Simulation summary

[B2GP-PLYP-D3(BJ)//ωB97X-D3(BJ)] gaseous Mo(acac), name: (acetylacetonato)molybdenum (remark: the quartet is spin-contaminated, so the true gap may differ much; a ground state's spin is unsure): Eel(quartet) − Eel(sextet) = 0.10 eV